{"compound": "bixbyite diindium trioxide", "system": "molybdenum-fluorine pair (Mo_{In}–F_{i}), charge 0, spin 1, on the In site with 6 O at a mean 2.19 Å, about C1 symmetry, nucleus: In with 6 O at 2.13 to 2.22 Å, 3.35 Å from the atom with the most spin", "method": "DD-PBE0 on HSE06 geometries", "Voronoi spin population of the atom [electrons]": 0.006}
{"compound": "m-hafnium(IV) oxide", "system": "titanium-nitrogen pair (Ti_{Hf}–N_{i}), charge +2, spin 1/2, about C1 symmetry, nucleus: Ti with 7 O at 1.88 to 2.22 Å and 1 N at 2.59 Å, part of the defect, 2.59 Å from the atom with the most spin", "method": "PBEsol on HSE06 geometries", "Voronoi spin population of the atom [electrons]": 0.013}
{"compound": "GaN (gallium mononitride)", "system": "aluminum-iron pair (AlGa–FeGa), charge 0, spin 5/2, about C1 symmetry, nucleus: Ga with 4 N at 1.94 to 1.95 Å, 3.2 Å from the atom with the most spin, mean of 2 alike", "method": "PBEsol on HSE06 geometries", "Voronoi spin population of the atom [electrons]": 0.014}
{"compound": "Si2N2O", "space_group": "Cmc21", "system": "Mn on Si's site, charge +1, spin 1, about C1 symmetry, nucleus: Mn with 1 O at 1.68 Å and 3 N at 1.75 to 1.76 Å, part of the defect and with the most spin", "method": "PBEsol on HSE06 geometries", "Voronoi spin population of the atom [electrons]": 1.635}
{"compound": "Si (elemental silicon)", "system": "indium-selenium pair (InSi–SeSi), charge 0, spin 1/2, about C3v symmetry, nucleus: In with 3 Si at 2.51 Å and 1 Se at 2.74 Å, part of the defect, 4.12 Å from the atom with the most spin", "method": "HSE06 hybrid DFT", "remark": "probably depends on the cell's size", "Voronoi spin population of the atom [electrons]": 0.018, "s-projected spin magnetization within the atom's PAW sphere [electrons]": 0.001, "l = 1 component of the spin population in the atom's PAW sphere [electrons]": 0.012}
{"compound": "rutile SnO2", "space_group": "P42/mnm", "system": "Re on Sn's site, charge +2, spin 1/2, about D2h symmetry, nucleus: Re with 6 O at 1.89 to 1.94 Å, part of the defect and with the most spin", "method": "HSE06 hybrid DFT", "Voronoi spin population of the atom [electrons]": 0.768, "s-projected spin magnetization within the atom's PAW sphere [electrons]": 0.012, "l = 1 component of the spin population in the atom's PAW sphere [electrons]": 0.008, "atomic d spin population ρ_d (PAW sphere) [electrons]": 0.797}
{"compound": "HfZrO4", "space_group": "Pc", "system": "La on Hf's site next to a vacancy of O, polar orthorhombic phase, Hf and Zr in alternate (001) planes, charge -2, spin 1/2, on the O site with 2 Hf and 1 Zr at a mean 2.11 Å, about C1 symmetry, nucleus: Zr with 6 O at 2.05 to 2.38 Å, 5.06 Å from the atom with the most spin", "method": "HSE06 hybrid DFT", "Voronoi spin population of the atom [electrons]": 0.002, "s-projected spin magnetization within the atom's PAW sphere [electrons]": -0.003}
{"compound": "4H-SiC", "space_group": "P63mc", "system": "vanadium (V, which isn't a vacancy) on Si's site next to interstitial F, 4H polytype, charge -1, spin 1/2, on the hexagonal site of Si, about Cs symmetry, nucleus: Si with 4 C at 1.84 to 1.89 Å, 3.11 Å from the atom with the most spin, mean of 2 alike", "method": "DD-PBE0 on HSE06 geometries", "remark": "a mean over unlike nuclei or directions", "Voronoi spin population of the atom [electrons]": 0.004}
{"compound": "zinc-blende GaAs", "space_group": "F-43m", "system": "C on As's site next to a vacancy of As, charge -1, spin 1/2, about C1 symmetry, nucleus: Ga with 4 As at 2.45 to 2.48 Å, 4.09 Å from the atom with the most spin", "method": "PBEsol on HSE06 geometries", "remark": "this charge is never the stable one", "Voronoi spin population of the atom [electrons]": 0.029}
{"compound": "AlN (aluminium nitride)", "system": "sulfur-silicon pair (SN–SiAl), charge +1, spin 1/2, about Cs symmetry, nucleus: Si with 3 N at 1.77 to 1.78 Å and 1 S at 2.30 Å, part of the defect and with the most spin", "method": "r²SCAN on HSE06 geometries", "Voronoi spin population of the atom [electrons]": 0.382}
{"compound": "hexagonal lanthanum sesquioxide", "system": "cobalt-for-lanthanum substitution (CoLa), charge 0, spin 2, about Cs symmetry, nucleus: La with 7 O at 2.36 to 2.73 Å, 3.96 Å from the atom with the most spin, mean of 2 alike", "method": "PBEsol on HSE06 geometries", "Voronoi spin population of the atom [electrons]": 0.010}
{"compound": "tetragonal strontium titanium trioxide", "space_group": "I4/mcm", "system": "rhodium-for-titanium substitution (RhTi), charge 0, spin 1/2, about C1 symmetry, nucleus: Ti with 6 O at 1.87 to 2.04 Å, 3.95 Å from the atom with the most spin", "method": "r²SCAN on HSE06 geometries", "remark": "some of the distortion may be the host's own", "Voronoi spin population of the atom [electrons]": -0.003}
{"compound": "GaP (gallium monophosphide)", "system": "magnesium-vacancy pair (MgGa–VP), charge -1, spin 1/2, about Cs symmetry, nucleus: Ga with 3 P at 2.38 to 2.46 Å, 3.62 Å from the atom with the most spin, mean of 2 alike", "method": "PBEsol on HSE06 geometries", "Voronoi spin population of the atom [electrons]": 0.061}
{"compound": "alpha-quartz silicon(IV) oxide", "system": "phosphorus-sulfur pair (PSi–SO), charge 0, spin 1/2, about C1 symmetry, nucleus: Si with 3 O at 1.61 to 1.62 Å and 1 S at 2.06 Å, 3.32 Å from the atom with the most spin", "method": "r²SCAN on HSE06 geometries", "remark": "this charge is never the stable one", "Voronoi spin population of the atom [electrons]": 0.007}
{"compound": "monoclinic zirconium(IV) oxide", "space_group": "P21/c", "system": "fluorine-hafnium pair (FO–HfZr), charge 0, spin 1/2, on the O site with 3 Zr at a mean 2.09 Å, about C1 symmetry, nucleus: Hf with 6 O at 2.04 to 2.24 Å and 1 F at 2.12 Å, part of the defect, 4.18 Å from the atom with the most spin", "method": "PBEsol on HSE06 geometries", "Voronoi spin population of the atom [electrons]": 0.003}
{"compound": "zircon-type hafnium(IV) silicate", "system": "nitrogen-nitrogen pair (NO–NO), charge -1, spin 1/2, about C1 symmetry, nucleus: Hf with 7 O at 2.11 to 2.29 Å and 1 N at 2.14 Å, 2.14 Å from the atom with the most spin", "method": "DD-PBE0 on HSE06 geometries", "remark": "this charge is never the stable one", "Voronoi spin population of the atom [electrons]": 0.001}
{"compound": "anatase titanium(IV) oxide", "space_group": "I41/amd", "system": "chromium-for-titanium substitution (CrTi), charge +2, spin 1, about Cs symmetry, nucleus: Ti with 6 O at 1.86 to 2.02 Å, 3.0 Å from the atom with the most spin, mean of 2 alike", "method": "r²SCAN on HSE06 geometries", "remark": "a lower, rearranged state exists; the ground state is unsure", "Voronoi spin population of the atom [electrons]": 0.009}
{"compound": "alpha-Al2O3", "space_group": "R-3c", "system": "F on O's site next to Mg on Al's site, charge -1, spin 1/2, about C1 symmetry, nucleus: F with 1 Al at 1.73 Å and 1 Mg at 1.94 Å, part of the defect, 2.62 Å from the atom with the most spin", "method": "HSE06 hybrid DFT", "remark": "this charge is never the stable one", "Voronoi spin population of the atom [electrons]": 0.162, "s-projected spin magnetization within the atom's PAW sphere [electrons]": 0.016, "l = 1 component of the spin population in the atom's PAW sphere [electrons]": 0.051}
{"compound": "zinc-blende SiGe", "system": "tantalum-for-silicon substitution (TaSi), an ordered alloy, charge -1, spin 1, about Td symmetry, nucleus: Si with 4 Ge at 2.39 to 2.40 Å, 7.87 Å from the atom with the most spin, mean of 12 alike", "method": "r²SCAN on HSE06 geometries", "Voronoi spin population of the atom [electrons]": 0.002}
{"compound": "C", "space_group": "Fd-3m", "system": "Be on C's site next to Be on C's site, charge +1, spin 1/2, about Cs symmetry, nucleus: C with 4 C at 1.54 Å, 2.45 Å from the atom with the most spin, mean of 2 alike", "method": "r²SCAN on HSE06 geometries", "Voronoi spin population of the atom [electrons]": 0.029}
{"compound": "cubic yttrium sesquioxide", "space_group": "Ia-3", "system": "bismuth-for-yttrium substitution (BiY), charge -3, spin 1/2, on the Y site with 6 O at a mean 2.28 Å, about C1 symmetry, nucleus: Bi with 2 O at 2.36 to 2.41 Å, part of the defect and with the most spin", "method": "DD-PBE0 on HSE06 geometries", "remark": "this charge is never the stable one", "Voronoi spin population of the atom [electrons]": 0.489}
{"compound": "InP (indium monophosphide)", "system": "nitrogen-vacancy pair (NP–VIn), charge -2, spin 1/2, about Cs symmetry, nucleus: In with 4 P at 2.53 to 2.60 Å, 6.37 Å from the atom with the most spin, mean of 2 alike", "method": "HSE06 hybrid DFT", "Voronoi spin population of the atom [electrons]": 0.007, "s-projected spin magnetization within the atom's PAW sphere [electrons]": 0.002, "l = 1 component of the spin population in the atom's PAW sphere [electrons]": 0.005, "atomic d spin population ρ_d (PAW sphere) [electrons]": 0.001}